First-principles data

DD-r2SCAN gives C on O's site in MgO (Fm-3m) (net spin 3 μB at charge +1 and 2 μB at charge 0) (remark: such values missed their lab check) a vertical optical emission energy, conduction band to defect, charge +1 before capture of 3.67 eV, a vertical excitation energy from the defect level to the CBM, initial charge state 0 of 6.25 eV, a vertical photoluminescence energy for hole capture at charge 0 of 2.37 eV and an E_opt (vertical), hole photoionization to the valence band from charge +1 of 4.95 eV.

HSE06 gives interstitial Zr in monoclinic ZrO2 (P21/c) (net spin 0 μB at charge 0 and 1 μB at charge -1, in a metastable form at charge 0) (remark: the host also self-traps holes; such energies were too low in their lab check) a vertical photoluminescence energy for hole capture at charge -1 of 4.19 eV.

HISS gives a substitutional vanadium impurity at the Al site in corundum (alumina) (net spin 2 μB at charge 0 and 3 μB at charge -1) (remark: such values missed their lab check) a vertical optical emission energy, conduction band to defect, charge 0 before capture of 2.65 eV, a vertical excitation energy from the defect level to the CBM, initial charge state -1 of 5.12 eV, a vertical photoluminescence energy for hole capture at charge -1 of 4.33 eV and an E_opt (vertical), hole photoionization to the valence band from charge 0 of 6.79 eV.

DD-r2SCAN predicts that the Mg_Si–Si_N center in beta-silicon nitride (on the N site with 3 Si neighbours at a mean 1.73 Å, net spin 1 μB at charge +2 and 0 μB at charge +1, in a metastable form at charge +2) (remark: such values missed their lab check) has a vertical optical emission energy, conduction band to defect, charge +2 before capture of 3.53 eV, a vertical excitation energy from the defect level to the CBM, initial charge state +1 of 5.97 eV, a vertical photoluminescence energy for hole capture at charge +1 of 0.98 eV and an E_opt (vertical), hole photoionization to the valence band from charge +2 of 3.43 eV.

HSE06 gives Re_Al in AlN (aluminum nitride) (net spin 1 μB at charge +3 and 2 μB at charge +2) (remark: such energies were too low in their lab check) a vertical optical emission energy, conduction band to defect, charge +3 before capture of 4.23 eV and an E_opt (vertical), hole photoionization to the valence band from charge +3 of 1.36 eV.

DD-r2SCAN predicts that Cr on Ti's site in rutile TiO2 (P42/mnm) (net spin 2 μB at charge 0 and 3 μB at charge -1) (remark: depends on the cell's size; such values missed their lab check) has a vertical optical emission energy, conduction band to defect, charge 0 before capture of 1.39 eV and a vertical excitation energy from the defect level to the CBM, initial charge state -1 of 3.34 eV.

HISS predicts that Si_i in Si (silicon) (net spin 1 μB at charge +1 and 0 μB at charge 0, in a metastable form at charge +1) (remark: one charge is never the lowest (negative U); such values missed their lab check) has a vertical optical emission energy, conduction band to defect, charge +1 before capture of 0.47 eV, a vertical excitation energy from the defect level to the CBM, initial charge state 0 of 1.21 eV, a vertical photoluminescence energy for hole capture at charge 0 of 0.20 eV and an E_opt (vertical), hole photoionization to the valence band from charge +1 of 0.95 eV.

HSE06 gives Mo_Cd in CdTe (cadmium telluride) (net spin 3 μB at charge +1 and 4 μB at charge 0) (remark: such energies were too low in their lab check) a vertical optical emission energy, conduction band to defect, charge +1 before capture of 0.33 eV, a vertical excitation energy from the defect level to the CBM, initial charge state 0 of 0.94 eV, a vertical photoluminescence energy for hole capture at charge 0 of 0.57 eV and an E_opt (vertical), hole photoionization to the valence band from charge +1 of 1.18 eV.